DFT results

amorphous Ru50Ti50 with one added Cu atom, geometry-optimized from the largest cavities, site average by RPBE on r2SCAN geometries (remark: not checked against measurements; a learned potential made the glass; some hops don't start from their lowest state; the glass settled further at some sites) -> solution energy at the easiest hop's saddle (against bulk Cu) 1.21 eV
amorphous Ni60Nb40 with one added Cu atom, geometry-optimized from the largest cavities, site average by DFT-r2SCAN (remark: not checked against measurements; a learned potential made the glass; other atoms move most in some hops) -> solution energy at the easiest hop's saddle (against bulk Cu) 1.82 eV
amorphous Ru50Ta50 with one added Mg atom, geometry-optimized from the largest cavities, site average by RPBE on r2SCAN geometries (remark: not checked against measurements; a learned potential made the glass; other atoms move most in some hops) -> solution energy at the easiest hop's saddle (against bulk Mg) 2.38 eV
an extra Au atom in amorphous Ni50Zr50, relaxed from the largest voids, mean over sites by PBEsol on r2SCAN geometries (remark: not checked against measurements; a learned potential made the glass; other atoms move most in some hops) -> solution energy at the easiest hop's saddle (against bulk Au) 0.57 eV
amorphous Ru70Ta30 with one added Mo atom, geometry-optimized from the largest cavities, site average by DFT-r2SCAN (remark: not checked against measurements; a learned potential made the glass; a lower path may be missing) -> solution energy at the easiest hop's saddle (against bulk Mo) 2.26 eV